DFT results

At the r2SCAN-D4//PBE0-D3(BJ) level, the gas-phase reaction SbH2(NEt2) → SbH2 + NEt2 (remark: not checked against measurements) shows a ΔH_diss(298 K) of the bond of 172.9 kJ/mol.